SiO2 on Si(110), Si dangling bond (backed by three Si, a centre of the Pb family) near the interface, 0.9 Å into the Si from interface 1, total charge 0, reaction: Si• + HF → Si-F + H
functional: RPBE
remark: one path at one site in one model; the released atom ends up bonded, not free; not checked against measurements
forward barrier: 0.92 eV
reverse barrier: 1.14 eV
reaction energy (final less initial state): -0.22 eV

Si dangling bond with two Si and one O back bonds near the Si(001)/HfSiO4 interface, 0.6 Å into the Si from interface 2, the lower (001) face of Si against HfSiO4, total charge 0, reaction: Si-H → bare Si + H in a nearby bond
functional: HISS
remark: one path at one site in one model; the same calculation in HSE06 missed its lab check
forward barrier: 3.01 eV

defect-free O site near the all-amorphous interface of Al2O3 on InGaZnO4, 6.6 Å into the amorphous InGaZnO4 from interface 2, total charge +1, reaction: O-H → H on another O, sought towards the channel's middle
functional: HISS
remark: one path at one site in one model; may include a change elsewhere in the stack; not checked against measurements
forward barrier: 1.59 eV

SiO2 on Si0.75Ge0.25(001) strained to Si, Si dangling bond (backed by two Si and one Ge, a centre of the Pb family) near the interface, 0.9 Å into the Si0.75Ge0.25 from interface 1, total charge -1, reaction: Si-H → H in one of that atom's back bonds
functional: r2SCAN
remark: one path at one site in one model; a carrier stays in the bands, so the reacting atoms have another charge; the same calculation in HSE06 missed its lab check
forward barrier: 1.72 eV
reverse barrier: 0.05 eV
reaction energy (final less initial state): 1.67 eV